Compound & Theory & Remark & Electron barrier [eV] & Hole barrier [eV] \\
\hline
R-3m Sb(0001)/P-1 CaGe$_{2}$O$_{5}$(10-1) stack & r2SCAN+rVV10 with HSE06 band edges & this method failed a lab check: a barrier's change between two metals on one substrate & 0.865 & 3.81 \\
Im-3m Nb(111)/P-3m1 Pr$_{2}$O$_{2}$Se(0001) stack & r2SCAN+rVV10 with HSE06 band edges & this method failed a lab check: a barrier's change between two metals on one substrate; 4f levels left out & 0.807 & 2.20 \\
Rh$_{2}$Si contact on AlAs(110) & r2SCAN with HSE06 band edges & this method failed a lab check: a barrier's change between two contacts on one III–V crystal; this method failed a lab check: a barrier's change between two nitrides or other such compounds on Si or Ge & 0.747 & 1.25 \\
Cmce Ga(111) on R3m KNO3(11-20), fit 2 & r2SCAN+rVV10 with HSE06 band edges & this method failed a lab check: a barrier's change between two metals on one substrate & 0.542 & 4.51 \\
Pm-3m CoAl(100)/Cmc2$_{1}$ SrBi$_{2}$Ta$_{2}$O$_{9}$(100) stack & r2SCAN+rVV10 with HSE06 band edges & this method failed a lab check: a barrier's change between two metals on one substrate & 0.707 & 3.03 \\
Cmcm SrSn(010)/I-42d CdSiAs$_{2}$(110) stack & r2SCAN+rVV10 with HSE06 band edges & this method failed a lab check: a barrier's change between two metals on one substrate & 1.12 & 0.330 \\
Pm-3m Ti$_{3}$AlN(111)/Pnma YAlO$_{3}$(110) stack, lattice match 2 & r2SCAN+rVV10 with HSE06 band edges & this method failed a lab check: a barrier's change between two metals on one substrate & 2.86 & 4.49 \\
Ga on CdSe(0001) & r2SCAN with HSE06 band edges & this method failed a lab check: a barrier's change between two contacts on one III–V crystal; this method failed a lab check: a barrier's change between two nitrides or other such compounds on Si or Ge & -0.169 & 1.58 \\
Fm-3m Al(111) on Cmc21 Zn2PN3(100) & r2SCAN+rVV10 with HSE06 band edges & this method failed a lab check: a barrier's change between two metals on one substrate & 1.43 & 2.78 \\
P6/mmm SrPd$_{5}$(0001)/F-43m GaP(110) stack & r2SCAN+rVV10 with HSE06 band edges & this method failed a lab check: a barrier's change between two metals on one substrate & 1.37 & 0.843 \\
Ccce AuSn$_{4}$(110)/Fm-3m BaSe(100) stack, lattice match 2 & r2SCAN+rVV10 with HSE06 band edges & this method failed a lab check: a barrier's change between two metals on one substrate & 0.765 & 1.90 \\
P4$_{2}$/mnm MoO$_{2}$(100)/R-3m B$_{6}$P(10-11) stack & r2SCAN+rVV10 with HSE06 band edges & this method failed a lab check: a barrier's change between two metals on one substrate & 2.04 & 1.16 \\